First-principles data

ordered In0.875Ga0.125P0.25As0.75 [Pmm2, orthorhombic] by PET-MAD-S 1.6 (machine-learned potential) -> volume 27.0 A^3/atom